At the PBEsol level, orthorhombic ordered W₀.₅Mo₀.₅Ru₂Rh (Amm2) (remark: without LO-TO splitting) shows a highest phonon wavenumber at q = 0 (without LO–TO splitting) of 252 cm⁻¹. According to rVV10, hexagonal BBr₃ (P6₃/m) (remark: without LO-TO splitting) has a highest phonon wavenumber at q = 0 (without LO–TO splitting) of 749 cm⁻¹.